Compound, Space group, Theory, Result
LaAuBi2, P4/nmm, r2SCAN+rVV10, La 5d PDOS at EF (states/eV/La atom) 0.25; La 4f PDOS at EF (states/eV/La atom) 0.13; Au 5d PDOS at EF (states/eV/Au atom) 0.061; Bi 6s PDOS at EF (states/eV/Bi atom) 0.024; Bi 6p PDOS at EF (states/eV/Bi atom) 0.43
BaBi4Cu3O12, Im-3, r2SCAN+U, O NQR frequency ν_NQR (highest line) 1.84 MHz
Ca1 Cr2 F10, C2, r2SCAN+U, electron DOS effective mass 24 m0; conduction band effective density of states Nc at room temperature 2.9e+21 cm^-3; energy offset of the next same-spin conduction band 1.38 eV; valence-band density-of-states effective mass 30 m0; 300 K effective density of valence-band states NV 4e+21 cm^-3; spacing between the uppermost valence band and the next one of like spin 0.20 eV
BaAg(SeO4)2, P-1, r2SCAN, atomic volume 14.7 Å^3/atom
Co1 Ga2 O6 Te1, C2/c, r2SCAN+U, largest spin magnetic moment in an atom-centered sphere 2.59 Bohr magnetons
Sb2 Sr1 Zr1, R-3m, r2SCAN+rVV10, real part of the dielectric function at 633 nm 2.4; imaginary part of the dielectric constant at a wavelength of 633 nm 7.1
KUAu2Sb2, P-3m1, r2SCAN+rVV10, size of the Sb NMR quadrupolar coupling CQ 286 MHz; Sb NQR frequency ν_NQR (highest line) 85.9 MHz
Rb2K2IrO4, C2/m, r2SCAN shifted to the HSE06 gap, "n (λ = 589 nm, E at 33° to a) 1.74; n (E ∥ b, λ = 589 nm) 2.05; refractive index at 589 nm at 51° to the c axis 2.05"